Experiment gives Fe0.5Co0.5 (alloy) an ordered moment of 2.9 μB (for Fe, neutron diffraction). When FeCo (space group Imma) is calculated with DFT (PBEsol), the DOS near EF (about ±0.2 eV) is 0.697 states/eV per atom, the avg. Fermi velocity vF is 3.661 10⁵ m/s, the near-EF spin polarization is -56.91 % and the maximum atom-resolved spin moment is 2.701 μ_B.

When CdPbSe2 (space group P-4m2) is calculated with DFT (PBE), the mean atomic volume is 34.9 Å3/atom.

When MnTaSe2Te2 (space group P-6m2) is calculated with r2SCAN meta-GGA (remark: not the ground state), the net magnetization is 0.58 μB per atom.

We ran CHGNet 0.3.0 (machine-learned potential) on ordered GaAs0.75P0.25 (space group P-43m) and found that its mean atomic volume is 22.9 Å3/atom.

When NdCrSO6 (space group P-31c) is calculated with PBE+U, the enthalpy of formation is -2.36 eV/atom.

When a sheet of ZrSnS4 is calculated with DFT-LDA, the average two-dimensional elastic modulus E2D is 59.64 N/m.

We ran DFT (PBEsol) on InGaS3 (space group R32) and found that its enthalpy of formation is -0.55 eV/atom.

We ran r2SCAN meta-GGA on HfNbN2 (space group Cm) (+1% (001) biaxial strain) and found that its DOS near EF (about ±0.4 eV) is 0.327 states/eV per atom, its strain energy is 3.530 meV/atom and its average of the two in-plane principal stresses (tension taken as positive) is 5.386 GPa.